First-principles data

DFT (PBEsol) predicts that H solute at the (11-23)[1-100] STGB in hcp Ru (solute coverage 1.21 atoms/nm²) (remark: the same calculation in r2SCAN missed its lab check) has a ΔE_seg of the lowest-energy segregation site vs. the most stable bulk Ru site (negative = favourable) of -0.25 eV.